Simulation summary

* ordered Hf0.5Zr0.5N in P-6m2, no. 187: DFT (PBE) electronic DOS in a window of about ±0.4 eV centered on the Fermi energy 0.266 states/eV per atom, ΔE relative to the P3m1 configuration 0.675 meV per atom
* CaHf2W2S6 in P4/mmm, at 10 GPa: DFT (PBEsol) electronic DOS in a window of about ±0.4 eV centered on the Fermi energy 0.376 states/eV per atom
* Ni5CuAl6 in Cmmm, +3.6% shear strain between [001] and [100]: DFT (PBEsol) electronic DOS in a window of about ±0.4 eV centered on the Fermi energy 0.344 states/eV per atom, strain energy E_s 5.949 meV per atom, σ_shear 4.421 GPa
* C4Si2TaZr5 in P-3m1, no. 164: DFT-LDA electronic DOS in a window of about ±0.4 eV centered on the Fermi energy 0.282 states/eV per atom